Simulation summary

Crystal, Symmetry, Case, Method, Result
Sc3Hf2AlRh6, Immm, -3.6% biaxial strain in the (010) plane, DFT (r2SCAN), longest distance from Al to its first shell of neighbours 2.767 Å; strain normal to the (010) plane 6.501 %
orthorhombic AlLuMgO4, Imma, under uniaxial strain of +1% in the [010] direction, DFT (r2SCAN), longest distance from Al to its first shell of neighbours 2.012 Å; mean transverse strain -0.259 %
orthorhombic AlInAsSb, Pmm2, at 0.5 gigapascals, DFT (r2SCAN), longest distance from Al to its first shell of neighbours 2.648 Å; change in volume -0.859 %
InGaAlN3, Cm, +0.8% biaxial strain in the (010) plane, DFT (r2SCAN), longest distance from Al to its first shell of neighbours 1.922 Å; strain normal to the (010) plane -0.453 %
GaAlN2, Pmmn, at 8 GPa, DFT (r2SCAN), longest distance from Al to its first shell of neighbours 2.045 Å; change in volume -2.833 %
orthorhombic Al2GaScN4, Cmmm, under uniaxial strain of +0.75% in the [100] direction, hybrid DFT (HSE06), longest distance from Al to its first shell of neighbours 2.117 Å; mean transverse strain -0.158 %
orthorhombic ordered AlP0.5As0.5, Pmc21, -, DFT (r2SCAN), longest distance from Al to its first shell of neighbours 2.459 Å
ScIn2AlN4, Amm2, at 15 GPa, DFT (r2SCAN), longest distance from Al to its first shell of neighbours 1.924 Å; change in volume -7.935 %